First-principles data

* Hf6SnBi2 (P-6): rMS-RPBEl calculated E_g 0.0 eV
* Ta2CrRu (Fm-3m): rSCAN DOS near E_F (about ±0.2 eV) 0.257 states/eV per atom, Fermi velocity averaged over the Fermi surface 4.921 10⁵ m/s
* Co2Ag3Al3 (P4/mmm), 5 GPa: hybrid DFT (HSE06) calculated E_g 0.0 eV
* RuAl2 (Pnma): optB88-vdW mean atomic volume 14 Å³ per atom
* In2Ga2N3As (P3m1), under uniaxial strain of +0.8% in the [0001] direction: PET-OMAD-S (machine-learned potential) mean atomic volume 16 Å³ per atom
* Cu7Cd (Fm-3m), at 5 GPa: optB88-vdW DOS near E_F (about ±0.2 eV) 0.308 states/eV per atom
* CaCuO2 (Cmmm), 8 GPa: MACE-MPA-0 (machine-learned potential) mean atomic volume 11 Å³ per atom
* Ag2AuSb4 (C2/m): TM calculated E_g 0.0 eV
* MgBe2S3 (Cc): optB86b-vdW mean atomic volume 17 Å³ per atom
* Ga2Se3 (P61), +0.5% biaxial strain in the (10-10) plane: PET-OMat-S (machine-learned potential) E_strain 0.272 meV/atom, direction-averaged in-plane stress σ_ip (positive for tension) 0.325 GPa
* Cd6TiO8 (Fm-3m): hybrid DFT (HSE06) mean atomic volume 14 Å³ per atom
* CrO2Cl2 (P21), 1.5 GPa: r²SCAN+D3(BJ) calculated direct band gap 2.297 eV